Compound & Symmetry & System & Method & Remark & Result \\
\hline
Ni$_{2}$Al$_{3}$ & P$\bar{3}$m1, No. 164 & D5_13, shear on the (0001) plane in the [$\bar{1}$2$\bar{1}$0] direction, remaining stresses relaxed to zero & r2SCAN & this method missed its lab check; the indices depend on the axes' setting, which may be turned 180° about c from the usual one & ideal shear strength (first peak of the true stress) 15.6 GPa; ratio of the ideal strength to the shear modulus 0.151 \\
hydrogen-passivated Ge(100)-2×1 surface with one hydrogen atom on each dimer atom & - & etch step (*Ge)2(*GeH)Ge• + CF4(g) → (*Ge)2(*GeH)GeF + CF3(g) (the dangling bond taking F from CF4), 1.28 nm² slab model & HSE06-D3(BJ)//r2SCAN+rVV10 & its k-points omit Γ, so the gap may be too wide & theoretical gap of the thin slab with its surface states (before the step) 1.09 eV; highest occupied level of the slab (before the step, relative to vacuum) -5.11 eV; lowest unoccupied level of the slab (before the step, relative to vacuum) -4.02 eV; theoretical gap of the thin slab with its surface states (at the transition state) 1.10 eV; theoretical gap of the thin slab with its surface states (after the step, with any gaseous product gone) 1.75 eV; highest occupied level of the slab (after the step, with any gaseous product gone, relative to vacuum) -5.42 eV \\